Crystal & Space group & Case & Functional & Remark & Result \\
\hline
non-crystalline In–Ga–Zn oxide with [In]:[Ga]:[Zn] = 1:1:2 & - & O atom (neighbours Ga at 1.85 Å (which has 4 O), Zn at 1.92 Å (5 O), In at 2.04 Å (5 O); 3.28 Å from the defect) at an O vacancy (charge 0; the missing O was bonded to 1 In, 1 Ga and 2 Zn; nearest metals Ga at 1.6 Å, In at 1.6 Å, Zn at 2.7 Å, Zn at 2.9 Å and Ga at 3.1 Å) & HSE06 ΔSCF on r2SCAN geometries & not checked against measurements; a learned potential made the glass & O 1s core-level binding energy shift relative to the O average in the defect-free film -0.11 eV \\
amorphous Ga-Zn oxide (Ga:Zn = 5:1) & - & O atom (neighbours Ga at 1.85 Å (which has 4 O), Ga at 1.92 Å (4 O), Ga at 1.97 Å (4 O); 1.42 Å from the defect) at an O vacancy (charge +2; the missing O was bonded to 3 Ga; nearest metals Ga at 2.0 Å, Ga at 2.2 Å, Ga at 2.2 Å, Ga at 3.1 Å and Ga at 3.6 Å) & LAK ΔSCF on r2SCAN geometries & not checked against measurements; a learned potential made the glass; without the cell's charged background, about 0.2 eV higher per unit of positive charge & O 1s core-level binding energy shift relative to the O average in the defect-free film 0.84 eV \\
bare α-Al2O3(1-102) & - & O atom (in C5H7O2; bonded to C, and to Al of the surface; accepting an H bond from O; one of 2 alike) of reacted acetylacetone (enol) (split into C5H7O2 (on Al) and H (on O)), coverage 0.82 per nm² & r2SCAN ΔSCF on r2SCAN+rVV10 geometries & not checked against measurements; other products may be lower & shift in oxygen 1s binding energy from that of oxygen bonded to carbon in acetylacetone vapor -0.22 eV; initial-state part of the O 1s shift (relative to O bonded to C in gaseous Hacac) 0.58 eV; final-state relaxation contribution to the O 1s core-level shift, referenced to O bonded to C in the free Hacac molecule -0.80 eV \\
amorphous Al$_2$O$_3$ film on a β-Ga$_2$O$_3$(-201) substrate & - & O atom (bonded to 2 Al at 1.83 to 1.85 Å and 1 Ga at 2.02 Å; 4.4 Å from the defect's centre; 1.0 Å into the amorphous Al2O3 from the interface) at an O vacancy (charge +2; 0.8 Å into the β-Ga2O3 from the interface) in a stack & PBEsol ΔSCF on HSE06 geometries & atoms' shifts narrowly missed their lab check; one small model of the interface; the glass has partly ordered; includes a wider rearrangement of the stack; includes this model's interface dipole & ΔBE of the O 1s level relative to the mean β-Ga$_2$O$_3$ line without the defect 0.86 eV; initial-state part of the O 1s shift (relative to the mean line inside the β-Ga2O3 without the defect) 0.44 eV; final-state (screening) part of the O 1s shift (relative to the mean line inside the β-Ga2O3 without the defect) 0.42 eV \\
non-crystalline In–Ga–Zn oxide with [In]:[Ga]:[Zn] = 4:1:1 & - & O atom (neighbours Zn at 1.96 Å (which has 4 O), In at 2.13 Å (5 O), In at 2.16 Å (4 O), In at 2.24 Å (5 O); 2.76 Å from the defect) at an O vacancy holding one H (charge +1; as H on metal; the missing O was bonded to 3 In; nearest metals In at 2.1 Å, In at 2.2 Å, In at 2.2 Å, In at 3.0 Å and In at 3.5 Å) & r2SCAN ΔSCF & not checked against measurements; a learned potential made the glass; without the cell's charged background, about 0.2 eV higher per unit of positive charge & O 1s core-level binding energy shift relative to the O average in the defect-free film 0.98 eV \\
non-crystalline In–Ga–Zn oxide with [In]:[Ga]:[Zn] = 1:4:1 & - & O atom (neighbours Ga at 1.90 Å (which has 5 O), Zn at 1.99 Å (3 O), In at 2.20 Å (5 O), In at 2.22 Å (5 O); 2.56 Å from the defect) at interstitial H (charge -1; as H on metal; nearest metals Zn at 1.8 Å, In at 1.9 Å, Ga at 2.9 Å, Zn at 2.9 Å and In at 3.1 Å) & r2SCAN ΔSCF & not checked against measurements; a learned potential made the glass; usually not the lowest form at this charge; without the cell's charged background, about 0.2 eV higher per unit of positive charge & O 1s core-level binding energy shift relative to the O average in the defect-free film -0.67 eV \\
SiO$_2$ on the (110) surface of Si$_{0.75}$Ge$_{0.25}$ constrained in plane to the silicon lattice & - & O atom (bonded to 2 Si at 1.60 to 1.67 Å with an angle of 140°; 3.3 Å from the defect's centre; 0.4 Å into the amorphous SiO2 from the interface) at a Si dangling bond (backed by three Si, a centre of the Pb family) (charge -1; 0.6 Å into the Si0.75Ge0.25 from the interface) in a stack & r2SCAN ΔSCF on HSE06 geometries & atoms' shifts narrowly missed their lab check; one small model of the interface & defect-induced shift in the O 1s binding energy of the same atom -0.53 eV \\
non-crystalline In–Ga–Zn oxide with [In]:[Ga]:[Zn] = 2:1:3 & - & O atom (of a hydroxyl; neighbours Ga at 1.83 Å (which has 4 O), Zn at 2.11 Å (5 O), In at 2.47 Å (4 O); H at 1.015 Å; 1.02 Å from the defect) at interstitial H (charge -1; as a hydroxyl; nearest metals Ga at 2.3 Å, Zn at 2.6 Å, Ga at 2.6 Å, In at 2.8 Å and In at 2.8 Å) & LAK ΔSCF on r2SCAN geometries & a learned potential made the glass; metals trap two of the electrons, and in HSE06 such forms are almost never as stable as charge +1; includes a lasting rearrangement of the glass; without the cell's charged background, about 0.2 eV higher per unit of positive charge & O 1s core-level binding energy shift relative to the O average in the defect-free film 0.90 eV \\
cubic scandia & Ia-3, no. 206 & vacancy–nitrogen defect pair (VSc–NO), charge +2, on the Sc site with 6 O at 2.08 to 2.16 Å, atom: O with 1 N at 1.27 Å and 3 Sc at 2.33 to 2.53 Å, 1.3 Å from the defect & PBEsol ΔSCF on r2SCAN geometries & such values missed their lab check; less sure, as charge may have moved towards the hole & O 1s core-level binding energy shift from the defect-free crystal 3.97 eV \\
SiO2 on 4H-SiC(11-20) & - & O atom (bonded to 3 Si at 1.81 to 1.84 Å; 0.4 Å from the defect's centre; 2.6 Å into the 4H-SiC from the interface) at a C vacancy (charge 0; 2.2 Å into the 4H-SiC from the interface) in a stack & HSE06 ΔSCF & atoms' shifts narrowly missed their lab check; one small model of the interface; atoms move off their sites & defect-induced shift in the O 1s binding energy of the same atom 1.46 eV \\
hydroxylated (111)-oriented slab of bixbyite In$_2$O$_3$ with 3.4 bridged OH groups per nm² & - & O atom (in HO2; bonded to H and O, and to In of the surface) of the adsorbed product of the step OH* + H2O2 → OOH* + H2O, coverage 0.56 per nm² & r2SCAN ΔSCF on r2SCAN+rVV10 geometries & not checked against measurements; the product may have lower forms; less sure, as electrons probably drifted into a level that the hole pulls down & O 1s BE shift (ref. O bound to H and O in H$_2$O$_2$ gas) -2.65 eV; core-hole screening contribution to the O 1s binding-energy shift relative to O bonded to H and O in gaseous H$_2$O$_2$ -2.76 eV \\
hydroxylated (0001) surface of hexagonal La$_2$O$_3$ with 10.0 OH groups per nm² & - & surface O atom (bonded to 2 La, and to C of the adsorbate; accepting an H bond from O; level with the adsorbate-free surface's top heavy atom) beside intact adsorbed hexafluoroacetylacetone (enol), coverage 0.83 per nm² & HSE06 ΔSCF on r2SCAN+rVV10 geometries & its lab check passed, but had no case like this; one of several forms of this termination; the surface is metastable, as it has a lower form; the substrate's O line converged slowly; a bond of the surface opens; a little less sure, as it converged slowly & O 1s binding energy shift relative to the substrate peak 2.51 eV \\
α-cristobalite SiO$_2$(101) with 4.9 Q³ silanols/nm² & - & O atom (in C4H12NO3Si; bonded to O and C) of the adsorbed product of the step O-SiMe2(NMe2)* + O3 → O-SiMe(NMe2)(OOOMe)* (earlier: SiMe2(NMe2)2 binds at O-H and loses NMe2 as HNMe2), coverage 0.61 per nm² & HSE06 ΔSCF on r2SCAN+rVV10 geometries & not checked against measurements; the product may have lower forms; less sure, as electrons probably drifted into a level that the hole pulls down & O 1s binding energy shift relative to O bonded to O in gas-phase O$_3$ -2.19 eV \\
SiO$_2$ on (001) silicon (model 3) & - & O atom (bonded to 2 Si at 1.60 Å with an angle of 156°; 2.9 Å from the defect's centre; 4.6 Å into the amorphous SiO2 from the other interface) at an O dangling bond (backed by one Si) with F in place of the O (charge 0; 5.4 Å into the amorphous SiO2 from the interface) in a stack & PBEsol ΔSCF on HSE06 geometries & atoms' shifts narrowly missed their lab check; one small model of the interface & O 1s XPS peak shift toward higher binding energy from the average position inside the amorphous SiO$_2$ before the defect is introduced -0.11 eV; initial-state part of ΔE$_B$(O 1s) w.r.t. the mean E$_B$ of interior sites in amorphous SiO$_2$ with the defect absent -0.12 eV; O 1s binding energy shift arising from final-state effects, relative to the average line inside the amorphous SiO$_2$ in the absence of the defect 0.01 eV \\
a-Ga-Zn-O (cation ratio Ga:Zn = 1:2) & - & O atom (of a hydroxyl; neighbours Ga at 1.94 Å (which has 4 O), Zn at 2.04 Å (4 O), Zn at 2.18 Å (2 O); H at 1.005 Å; 1.01 Å from the defect) at interstitial H (charge -1; as a hydroxyl; nearest metals Ga at 2.5 Å, Zn at 2.6 Å, Zn at 2.7 Å, Zn at 2.8 Å and Ga at 2.8 Å) & r2SCAN ΔSCF & a learned potential made the glass; metals trap two of the electrons, and in HSE06 such forms are almost never as stable as charge +1; without the cell's charged background, about 0.2 eV higher per unit of positive charge & O 1s core-level binding energy shift relative to the O average in the defect-free film 1.48 eV \\
non-crystalline In–Ga–Zn oxide with [In]:[Ga]:[Zn] = 1:3:2 & - & O atom (neighbours Ga at 1.88 Å (which has 5 O), Zn at 1.99 Å (4 O), Ga at 2.09 Å (4 O), In at 2.24 Å (6 O); 3.84 Å from the defect) at interstitial H (charge -1; as H on metal; nearest metals Ga at 1.8 Å, In at 1.9 Å, Ga at 3.1 Å, Ga at 3.3 Å and Ga at 3.3 Å) & LAK ΔSCF on r2SCAN geometries & not checked against measurements; a learned potential made the glass; usually not the lowest form at this charge; includes a lasting rearrangement of the glass; without the cell's charged background, about 0.2 eV higher per unit of positive charge & O 1s core-level binding energy shift relative to the O average in the defect-free film -0.01 eV \\
amorphous In-Zn oxide (In:Zn = 1:2) & - & O atom (neighbours Zn at 1.98 Å (which has 4 O), In at 2.12 Å (5 O), In at 2.21 Å (4 O); 3.75 Å from the defect) at an O vacancy holding one H (charge -1; as H on metal; the missing O was bonded to 3 In and 1 Zn; nearest metals In at 2.2 Å, In at 2.2 Å, Zn at 2.3 Å, In at 2.3 Å and In at 3.1 Å) & r2SCAN ΔSCF & not checked against measurements; a learned potential made the glass; it may ionize in a larger cell; metals trap two of the electrons, and in HSE06 such forms are almost never as stable as charge +1; without the cell's charged background, about 0.2 eV higher per unit of positive charge & O 1s core-level binding energy shift relative to the O average in the defect-free film -0.98 eV \\
a-HfO$_2$ on a-InGaZnO$_4$ & - & O atom (bonded to 1 H at 0.97 Å and 2 Hf at 2.09 to 2.22 Å; bonded to the added H; 6.0 Å into the amorphous HfO2 from the interface) at an O vacancy with added 2 H (charge +4; 5.3 Å into the amorphous HfO2 from the interface) in a stack & r2SCAN ΔSCF on HSE06 geometries & atoms' shifts narrowly missed their lab check; one small model of the interface; includes a wider rearrangement of the stack; the passivant doesn't stay bonded at the defect & O 1s XPS peak shift toward higher binding energy from the average position inside the amorphous HfO$_2$ before the defect is introduced 2.22 eV \\
amorphous In-Ga oxide (In:Ga = 1:1) & - & O atom (neighbours Ga at 1.88 Å (which has 4 O), In at 2.10 Å (6 O), In at 2.13 Å (4 O); 3.15 Å from the defect) at an O vacancy holding one H (charge -1; as H on metal; the missing O was bonded to 2 In and 2 Ga; nearest metals Ga at 2.3 Å, In at 2.3 Å, Ga at 2.5 Å, In at 2.7 Å and Ga at 2.8 Å) & r2SCAN ΔSCF & not checked against measurements; a learned potential made the glass; it may ionize in a larger cell; metals trap two of the electrons, and in HSE06 such forms are almost never as stable as charge +1; without the cell's charged background, about 0.2 eV higher per unit of positive charge & O 1s core-level binding energy shift relative to the O average in the defect-free film -0.85 eV \\
a-Al$_2$O$_3$ on a-InGaZnO$_4$ & - & O atom (bonded to 1 Ga at 1.97 Å, 1 Zn at 2.09 Å and 2 In at 2.11 to 2.45 Å; 1.2 Å from the defect's centre; 6.8 Å into the amorphous InGaZnO4 from the other interface) at an O vacancy (charge +2; 6.4 Å into the amorphous InGaZnO4 from the interface) in a stack & PBEsol ΔSCF on HSE06 geometries & atoms' shifts narrowly missed their lab check; one small model of the interface; includes a wider rearrangement of the stack; atoms move off their sites; the defect has rebonded away from its first site & defect-induced shift in the O 1s binding energy of the same atom 1.04 eV; O 1s initial-state shift referenced to the same atom without the defect 1.24 eV; final-state contribution to the O 1s core-level shift relative to the same atom without the defect -0.20 eV \\
Hf$_{0.5}$Zr$_{0.5}$O$_2$ (orthorhombic, (100) orientation) on SiO$_2$ (amorphous) & - & O atom (bonded to 2 Hf at 2.07 to 2.39 Å and 2 Zr at 2.21 to 2.26 Å; 2.3 Å from the defect's centre; 5.4 Å into the orthorhombic Hf0.5Zr0.5O2 from the interface) at an O vacancy (charge +2; 4.5 Å into the orthorhombic Hf0.5Zr0.5O2 from the interface) in a stack & HSE06 ΔSCF & atoms' shifts narrowly missed their lab check; one small model of the interface; the alloy is an ordered stand-in & defect-induced shift in the O 1s binding energy of the same atom 0.49 eV \\
pristine (010) facet of β-phase Ga$_2$O$_3$ & - & O atom (in C4H10AlO; bonded to C and Al, and to Ga of the surface) of reacted AlMe2(OiPr) (split into C4H10AlO (on Ga and O) and CH3 (on Ga)), coverage 0.73 per nm² & HSE06 ΔSCF on r2SCAN+rVV10 geometries & not checked against measurements; the surface is metastable, as it has a lower form; other products may be lower & ΔBE(O 1s) vs. O bonded to C and Al in AlMe2(OiPr)(g) 0.56 eV \\
m-zirconium dioxide & - & hydrogen–lanthanum defect pair (H$_{i}$–La$_{Zr}$), charge 0, atom: O with 2 Zr at 1.99 to 2.10 Å and 1 La at 2.25 Å, 2.3 Å from the defect & r2SCAN ΔSCF & such values missed their lab check & oxygen 1s core-electron binding energy minus its value at the same site in the defect-free lattice -0.34 eV; O 1s core-level binding energy shift relative to the average over O sites in the perfect crystal -0.57 eV; initial-state O 1s binding-energy shift with respect to the corresponding site in the pristine crystal -0.38 eV; screening contribution to the O 1s binding-energy shift with respect to the corresponding site in the pristine crystal 0.04 eV \\
a-Al$_2$O$_3$ on a-In$_3$GaZn$_2$O$_8$ & - & O atom (bonded to 2 Al at 1.82 to 1.91 Å, 1 In at 2.16 Å and 1 Zn at 2.18 Å; 2.5 Å from the defect's centre; 0.6 Å into the amorphous Al2O3 from the interface) at an O vacancy (charge +2; 0.4 Å into the amorphous Al2O3 from the interface) in a stack & r2SCAN ΔSCF on HSE06 geometries & atoms' shifts narrowly missed their lab check; one small model of the interface; includes a wider rearrangement of the stack & defect-induced shift in the O 1s binding energy of the same atom 0.48 eV \\
hydroxylated wurtzite ZnO(10-10) slab with surface densities of 3.0 terminal OH, 3.0 bridging OH and 3.0 H$_2$O per nm² & - & O atom (in CHO2; bonded to C, and to Zn of the surface) of reacted HCOOH (split into CHO2 (on Zn) and H (on O)), coverage 0.75 per nm² & r2SCAN ΔSCF on r2SCAN+rVV10 geometries & not checked against measurements; other products may be lower & O 1s BE shift (reference: O attached to C in HCOOH vapor) -2.34 eV; initial-state contribution to the O 1s core-level shift relative to O bonded to C in gas-phase HCOOH -0.29 eV; final-state component ΔE$_{final}$ of the O 1s shift from O bonded to C in HCOOH gas -2.05 eV \\
non-crystalline In–Ga–Zn oxide with [In]:[Ga]:[Zn] = 3:1:1 & - & O atom (neighbours Zn at 1.89 Å (which has 4 O), In at 2.19 Å (6 O), In at 2.21 Å (5 O), In at 2.27 Å (5 O); 3.0 Å from the defect) at an O vacancy (charge 0; the missing O was bonded to 3 In and 1 Zn; nearest metals In at 2.0 Å, In at 2.1 Å, Zn at 2.5 Å, In at 2.7 Å and Zn at 2.9 Å) & LAK ΔSCF on r2SCAN geometries & not checked against measurements; a learned potential made the glass; it may ionize in a larger cell & O 1s core-level binding energy shift relative to the O average in the defect-free film -0.30 eV \\
amorphous In-Ga-Zn oxide (In:Ga:Zn = 3:2:1) & - & O atom (neighbours Zn at 2.08 Å (which has 4 O), In at 2.15 Å (6 O), In at 2.18 Å (6 O), In at 2.23 Å (6 O); 2.7 Å from the defect) at an O vacancy (charge +2; the missing O was bonded to 1 Ga and 3 Zn; nearest metals Zn at 2.4 Å, Zn at 2.5 Å, Zn at 2.6 Å, Ga at 2.7 Å and In at 3.1 Å) & HSE06 ΔSCF on r2SCAN geometries & not checked against measurements; a learned potential made the glass; without the cell's charged background, about 0.2 eV higher per unit of positive charge & O 1s core-level binding energy shift relative to the O average in the defect-free film -0.11 eV \\
monoclinic HfO2(001) on amorphous SiO2 & - & O atom (bonded to 1 Al at 1.90 Å and 2 Hf at 2.15 to 2.19 Å; bonded to the added Al; 1.8 Å into the monoclinic HfO2 from the interface) at an O vacancy with 2 Al in place of 2 Hf beside it (charge -2; 1.3 Å into the monoclinic HfO2 from the interface) in a stack & PBEsol ΔSCF on HSE06 geometries & atoms' shifts narrowly missed their lab check; one small model of the interface; includes a wider rearrangement of the stack & E$_B$(O 1s) − mean E$_B$(O 1s, interior of defect-free monoclinic HfO$_2$) -0.85 eV; initial-state O 1s binding-energy shift with respect to the mean peak position inside the monoclinic HfO$_2$ without the defect -0.80 eV; final-state contribution to the O 1s core-level shift relative to the average line inside defect-free monoclinic HfO$_2$ -0.05 eV \\
amorphous HfO2 on amorphous Al2O3 & - & O atom (bonded to 1 Al at 1.70 Å and 1 Hf at 1.90 Å with an angle of 147°; 1.5 Å from the defect's centre; 0.4 Å into the amorphous Al2O3 from the interface) at an O vacancy (charge +2; 0.5 Å into the amorphous Al2O3 from the interface) in a stack & PBEsol ΔSCF on HSE06 geometries & atoms' shifts narrowly missed their lab check; one small model of the interface; includes a wider rearrangement of the stack & O 1s XPS peak shift toward higher binding energy from the average position inside the amorphous Al$_2$O$_3$ before the defect is introduced -0.33 eV; initial-state part of ΔE$_B$(O 1s) w.r.t. the mean E$_B$ of interior sites in amorphous Al$_2$O$_3$ with the defect absent 0.18 eV; O 1s binding energy shift arising from final-state effects, relative to the average line inside the amorphous Al$_2$O$_3$ in the absence of the defect -0.51 eV \\
a-In-Ga-O (cation ratio In:Ga = 3:1) & - & O atom (neighbours Ga at 1.85 Å (which has 4 O), In at 2.08 Å (6 O), In at 2.16 Å (6 O)), defect-free, quenched sample 6 & LAK ΔSCF on r2SCAN geometries & not checked against measurements; a learned potential made the glass & O 1s core-level binding energy shift relative to the O average in the defect-free film 0.18 eV \\
amorphous HfO2 on amorphous InGa3Zn2O8 & - & O atom (bonded to 1 Ga at 1.81 Å and 2 Zn at 1.92 to 1.93 Å; 5.3 Å from the defect's centre; 0.3 Å into the amorphous InGa3Zn2O8 from the interface) at an O vacancy (charge 0; 1.1 Å into the amorphous HfO2 from the interface) in a stack & HSE06 ΔSCF & atoms' shifts narrowly missed their lab check; one small model of the interface & defect-induced shift in the O 1s binding energy of the same atom 0.01 eV \\
a-In-Zn-O (cation ratio In:Zn = 1:5) & - & O atom (neighbours Zn at 1.88 Å (which has 4 O), Zn at 1.99 Å (5 O), Zn at 2.03 Å (5 O), Zn at 2.13 Å (5 O)), defect-free, quenched sample 4 & HSE06 ΔSCF on r2SCAN geometries & not checked against measurements; a learned potential made the glass & O 1s core-level binding energy shift relative to the O average in the defect-free film -0.55 eV \\